Calculated properties

1. ThOs2B2 [#70], +1% biaxial strain parallel to (010): r²SCAN unit-cell parameter a 6.660 angstrom, b-axis lattice constant 9.008 angstrom, cell length c 10.23 angstrom, density 13.72 g/cm3, avg. NN distance r_NN 2.260 angstrom, minimum first-shell distance around B 2.111 angstrom